Simulation summary

[DFT (LDA)] rock-salt SeY (space group Fm-3m): DOS within ~0.2 eV of EF = 0.500 states/eV per atom, Fermi velocity averaged over the Fermi surface = 8.435 10⁵ m/s
[hybrid DFT (HSE06)] OSc3Zn (space group P6_3/m), neutral interstitial N (N_{i}), 30-atom supercell, referenced to the pure elements (remark: doubtful: it includes the strain energy of another functional's geometry): formation energy = -2.3 eV
[PET-OMat-S (machine-learned potential)] CoO3Te (001) (space group Pnma), film 7.9 angstroms in thickness (remark: not the ground state): γ_surf = 0.5 J/m2
[BEEF-vdW] Ag2In, (101) thin film, slab thickness ca. 8 Å, Miller indices {610} in the underlying cubic lattice, Bi substitution at the outermost In positions: vacuum work function = 4.3 eV
[DFT (PBEsol)] Al4AuCa2Pd3 (space group P-4m2), Na replacing Ca (Na_{Ca}), 1 of 8 replaced: energy of substitution = 1.4 eV
[PET-OMat-S (machine-learned potential)] As2O8ScY (space group I-4m2), neutral As-site vacancy (V_{As}) (site 1 of 2), 36-atom supercell, referenced to the pure elements: formation energy = 11.8 eV
[hybrid DFT (HSE06)] AlAs2Ga2P (space group P3m1), neutral Ga-site vacancy (V_{Ga}) (site 1 of 4), 48 atoms per supercell (remark: doubtful: the moment doesn't fit the electron count, so bands are partly filled on this k-mesh): calculated widest gap in the density of states around EF = 1.038 eV, calculated E_gap (HOMO-LUMO) = 0.000 eV, total magnetic moment per cell = 1.501 μ_B, maximum local spin moment = 0.307 μ_B
[hybrid DFT (HSE06)] CuO2Sc, (11-20) thin film, thickness ≈ 10 Å: ionization energy = 4.9 eV
[r²SCAN+rVV10] Mg2Y3CrS8 (space group R-3m), neutral H interstitial, 28-atom cell, from the pure elements: formation energy = 1.0 eV
[hybrid DFT (HSE06)] cubic inverse perovskite Ca3GeO, Nb replacing Ca (Nb_{Ca}), 1 of 21 replaced: lattice parameter a = 4.695 Å, mean dopant-site bond length (CN = 2) = 2.317 Å, relative variation of the volume per atom = -1.399 %
[TM] beta′-Mg9Si5, Au replacing Mg (Au_{Mg}) (4-fold site), 1 of 18 replaced (remark: doubtful: it includes the strain energy of another functional's geometry): energy of substitution = 0.0 eV
[DFT (PBEsol)] Co8W (001) (space group I4/mmm), film 5.2 angstroms in thickness: total magnetic moment per atom = 1.2 μB/atom